According to LAK, trigonal ordered MgSe0.5Te0.5 [P3m1] has an energy of formation of -1.2 eV/atom.

At the PET-OMAD-S+D3(BJ) (machine-learned potential) level, triclinic ordered CuIn0.5Al0.5Se0.5S1.5 [P1] shows an energy of formation of -0.6 eV/atom.